Calculated properties

Formula & Symmetry & Theory & Volumetric mass density [g/cc] & Mean nearest-neighbor separation [Å] \\
\hline
tetragonal Hf$_2$CN & P4/mmm, no. 123 & GGA-PBEsol & 13.52 & 2.274 \\